DFT results

transition-state theory on r²SCAN+rVV10 gives the reaction [C4H10O3P]* + Mo(CO)6 → [C4H10O3P]Mo(CO)5* + CO at a full inhibitor layer of butylphosphonic acid (bound by BuPO3H2 + OH* → PC4H10O3* + H2O; 3.4 per nm²), less one molecule per cell, on a-SiO2 with a surface OH coverage of 4.1 per nm² (1.45 nm² cell, gas at 10 Pa) (remark: not checked against measurements; an unconfirmed saddle; one patch of a glass that a learned potential made; the slab has a lower form; with estimated vibrations) an Arrhenius activation energy of the reaction from the adsorbed state at 250 °C of 1.23 eV, a log10 of the frequency factor for reaction of the adsorbed molecule in s⁻¹ at 250 °C of 12.4, a log10 of the forward rate constant from the adsorbed state (s⁻¹) at 250 °C of 0.5, a log kb (base 10, backward reaction, s⁻¹) at 250 °C of 7.3 and a log10 of the reaction probability at 250 °C of -8.7.
HSE06 on r²SCAN geometries gives an In atom (neighbours O at 2.10, 2.14, 2.16, 2.18 and 2.18 Å; nearest metal Ga at 3.36 Å; 3.1 Å from the defect) at interstitial H (charge 0; as H on metal; nearest metals In at 2.3 Å, Ga at 3.1 Å, In at 3.1 Å, Zn at 3.2 Å and In at 3.2 Å) in low-density non-crystalline InGaZnO4 (mass density 5.24 g/cm³) (remark: a learned potential made the glass; this form is never the stable one in HSE06) a l = 0 component of the spin population in the atom's PAW augmentation sphere of -0.001 electrons, a p contribution to the atom's net spin in its projector augmented-wave (PAW) sphere of -0.001 electrons and a d-orbital spin population in the atom's PAW sphere of 0.000 electrons.
r2SCAN predicts that a B interstitial (B_i) in monoclinic HfO2 (net spin 1 μB at charge -2 and 0 μB at charge -3, in a metastable form at charge -3) (remark: one charge is never the lowest (negative U)) has a mass-weighted structural difference ΔQ = (Σ mi ΔR_i²)^½ between charge states -2 and -3 of 2.87 amu^½ Å and a largest atom displacement on changing charge state, -2/-3 of 0.15 angstrom.
r²SCAN+rVV10 with HSE06 band edges gives a substitutional Ge impurity at the Sb site (Ge_Sb) in orthorhombic Sb2Se3 (on the 4c site with 6 Se neighbours at a mean 2.95 Å, with the pure elements as reservoirs) (remark: not checked against measurements) a midgap formation energy of 0.35 eV and a ground-state defect charge for EF − EV = Eg/2 of -1 e.